Computed values

Calculations on Ru(tmm)(CO)3 adsorbed on Al-terminated RuAl(100) (tmm: trimethylenemethane) with rev-vdW-DF2 yield a d(Ru_ads–Al_surf), shortest of 3.12 angstrom, a d(C_ads–Al_surf), shortest of 2.04 angstrom, a d(O_ads–Al_surf), shortest of 2.06 angstrom, a maximum Ru-C bond length within the adsorbate of 2.32 angstrom, a length of the longest C-C bond within the adsorbed species of 1.49 angstrom and a maximum C-O bond length within the adsorbate of 1.20 angstrom.